Simulation summary

compound	space group	system	method	result
PdS₆Br₂	P-1	ε_[001] = -1%, uniaxial	HSE06	calculated lowest direct band-gap energy E_dir 1.961 eV
Fe₄STe₃	P4mm	-	vdW-DF-cx	density of states within about 0.2 eV of the Fermi energy 0.885 states/eV per atom; spin polarization around the Fermi energy 23.43 %; largest local magnetic moment (spin contribution) 2.265 μB